r2SCAN gives Ga3Ba6O (space group P2_1) a number of 2p electrons per oxygen atom in filled states of 5.2 and a barycentre of the filled part of the O 2p band referenced to the Fermi energy of -3.76 eV. r²SCAN+U+rVV10 gives FeRbCs2Cl6 (space group Fm-3m) a number of 5p electrons per cesium atom in filled states of 6.0, an occupied Cs 5p band center relative to the valence band maximum of -6.18 eV, a number of 4p electrons per rubidium atom in filled states of 6.0, an occupied Rb 4p band center relative to the valence band maximum of -8.45 eV, a number of 3d electrons per iron atom in filled states of 5.7 and an occupied Fe 3d band center relative to the valence band maximum of -5.52 eV. r²SCAN+rVV10 gives CeSeBr (space group P21/c) a number of 5d electrons per cerium atom in filled states of 1.7, a number of 4f electrons per cerium atom in filled states of 1.2, an occupied Ce 4f band center relative to the valence band maximum of -0.27 eV, a number of 4p electrons per selenium atom in filled states of 4.6, an occupied Se 4p band center relative to the valence band maximum of -2.46 eV and a number of 4p electrons per bromine atom in filled states of 5.3. r²SCAN+rVV10 gives VMn2Na2Te6 (space group C2/m) a number of 5p electrons per tellurium atom in filled states of 4.7 and a barycentre of the filled part of the Te 5p band referenced to the Fermi energy of -2.73 eV. r2SCAN gives La2Co2Br (space group P-6m2) a number of 5d electrons per lanthanum atom in filled states of 2.2, a barycentre of the filled part of the La 5d band referenced to the Fermi energy of -2.23 eV, a number of 4f electrons per lanthanum atom in filled states of 0.2, a barycentre of the filled part of the La 4f band referenced to the Fermi energy of -2.03 eV, a number of 3d electrons per cobalt atom in filled states of 7.7 and a barycentre of the filled part of the Co 3d band referenced to the Fermi energy of -2.62 eV. r2SCAN predicts that Ag3NaO2 (space group Ibam) has a number of 4d electrons per silver atom in filled states of 9.7, an occupied Ag 4d band center relative to the valence band maximum of -3.53 eV, a number of 2p electrons per oxygen atom in filled states of 5.1 and an occupied O 2p band center relative to the valence band maximum of -3.39 eV. r2SCAN gives CuLi2Br2Cl (space group Cmc2_1) a number of 3d electrons per copper atom in filled states of 9.9, an occupied Cu 3d band center relative to the valence band maximum of -0.52 eV, a number of 4p electrons per bromine atom in filled states of 5.7, an occupied Br 4p band center relative to the valence band maximum of -3.50 eV, a number of 3p electrons per chlorine atom in filled states of 5.7 and an occupied Cl 3p band center relative to the valence band maximum of -4.57 eV. r2SCAN predicts that ZrNi2Ir (space group P4/mmm) has a number of 4d electrons per zirconium atom in filled states of 3.2, a barycentre of the filled part of the Zr 4d band referenced to the Fermi energy of -3.20 eV, a number of 3d electrons per nickel atom in filled states of 8.8, a barycentre of the filled part of the Ni 3d band referenced to the Fermi energy of -1.88 eV, a number of 5d electrons per iridium atom in filled states of 8.1 and a barycentre of the filled part of the Ir 5d band referenced to the Fermi energy of -3.01 eV. r2SCAN predicts that NiCrAs2 (space group Pnnm) has a number of 4p electrons per arsenic atom in filled states of 3.7 and a barycentre of the filled part of the As 4p band referenced to the Fermi energy of -3.78 eV. r²SCAN+U predicts that Rb2Cu(CO3)2 (space group C2/m) has a number of 4p electrons per rubidium atom in filled states of 6.0, an occupied Rb 4p band center relative to the valence band maximum of -9.00 eV, a number of 3d electrons per copper atom in filled states of 9.3, an occupied Cu 3d band center relative to the valence band maximum of -3.59 eV, a number of 2p electrons per carbon atom in filled states of 1.4 and an occupied C 2p band center relative to the valence band maximum of -6.02 eV. r2SCAN predicts that Ga14InMg (space group Amm2) has a number of 4p electrons per gallium atom in filled states of 1.9 and a barycentre of the filled part of the Ga 4p band referenced to the Fermi energy of -4.08 eV. r2SCAN predicts that NiY8Se4S3 (space group R-3m) has a number of 4d electrons per yttrium atom in filled states of 2.1, a number of 3d electrons per nickel atom in filled states of 8.8, a barycentre of the filled part of the Ni 3d band referenced to the Fermi energy of -2.24 eV, a number of 4p electrons per selenium atom in filled states of 4.7, a barycentre of the filled part of the Se 4p band referenced to the Fermi energy of -4.76 eV and a number of 3p electrons per sulfur atom in filled states of 4.7.